First-principles data

Calculations on Ca$_7$Ag$_4$Si$_4$ [No. 44] with DFT-r2SCAN yield a V/N of 24.6 Å^3/atom.